We ran hybrid DFT (HSE06) on CrB-type TaB and found that its lowest optical phonon at the zone centre (negative if imaginary) is 165.2 cm⁻¹.

We ran DFT (PBEsol) on Ga$_3$Al$_5$As$_4$P$_4$ (space group R3m, No. 160) and found that its lowest optical phonon at the zone centre (negative if imaginary) is 35.92 cm⁻¹.

When Ir$_2$In$_2$B (space group Immm, No. 71) (at 3 GPa) is calculated with hybrid DFT (HSE06), the lowest optical phonon at the zone centre (negative if imaginary) is 83.39 cm⁻¹.

We ran hybrid DFT (HSE06) on Ta$_2$Pd (space group I4/mmm, No. 139) and found that its lowest optical phonon at the zone centre (negative if imaginary) is 92.12 cm⁻¹.